Computed values

Task: estimate the ωB97M-V/SMD//B3LYP-D4 result for the first transition state in the aqueous cleavage of the Si-F bond of Si(OH)3-F by acid hydrolysis with H3O⁺ (2 further explicit waters, etchant at 1 mol/L, associative path; at this point: Si-O forms).
Answer: bond order (Wiberg) of the Si–F linkage to the departing fragment 0.58, q$_{IAO}$(central Si) 1.97 e, IAO charge q(F) of the leaving atom -0.61 e and Wiberg index for the partially formed Si-O bond 0.23